First-principles data

formula, space group, case, method, remark, result
LiCdInSe₃, "Cm, no. 8", "+2.4% biaxial strain in the (001) plane, other dimensions held", r²SCAN, -, static k value 9.4
NbW2Au3, P4/mmm, -, PBEsol, without LO-TO splitting, highest optical phonon frequency at Γ 198 1/cm
InGa₄Sb₃P₂, "Imm2, no. 44", -, PBEsol, -, cell volume per atom 26.0 A^3/atom
InGaAl2O6, R-3, -, r²SCAN+D3(BJ), doubtful, directional harmonic mean hole mass ⟨1/mh*⟩⁻¹ 1.902 m₀
CuGaSTe, "I2₁2₁2₁, no. 24", -, PBEsol+D3, doubtful: it includes the strain energy of another functional's geometry, formation energy per atom -0.35 eV/atom
Ti₂HfVGe₂, "P4̄m2, no. 115", -, HSE06, -, calculated bandgap 0.00 eV
PbZn₂HgSe₂Te₂, "Cm, no. 8", -, LDA, -, cell volume per atom 27.9 A^3/atom
InAlAsBi, "P4̄m2, no. 115", -, M08-HX, -, calculated direct band gap 1.988 eV